Simulation summary

crystal  space group  system  method  result
Cs4KH5  -  (11-20) film, about 9 Å thick (on the ordered crystal's own axes), with Li for the outermost Cs  HSEsol  calculated minimum direct band gap 3.865 eV
Hf2 Ir1 Ta1  P4/mmm  (110)-oriented surface, t_film = 6.9 Å  HSEsol  calculated bandgap 0.00 eV
Nb4ZnSi  P4/mcc  (101) surface, 5.9 Å film  r2SCAN+SOC  vacuum work function 4.01 eV
Ni2 Sb1 Sn1  Pmmn  (100)-oriented surface, t_film = 11.9 Å  DFT-HSE06  calculated bandgap 0.00 eV
Cd1 Se1 Te2 Zn2  I4̄m2  Zn_{Cd} (q = 0), 30-atom simulation cell  DFT-r2SCAN  average outward displacement of the defect's nearest neighbors -0.141 Å; largest displacement of a host atom 0.142 Å
Ir1 Nb1  Pmma  (001)-oriented surface, t_film = 14.5 Å  DFT-HSE06  electronic DOS in a window of about ±0.4 eV centered on the Fermi energy 0.729 states/eV per atom
CeO  Fm-3m  (001) surface, 12.3 Å film  DFT (LDA)  vacuum work function 2.48 eV
Ca2PtGe3  P6/mmm  Na substituting for Ca (next to 8 Ge and 4 Pt), 1 in 8  DFT-PBEsol  electronic DOS in a window of about ±0.4 eV centered on the Fermi energy 0.298 states/eV per atom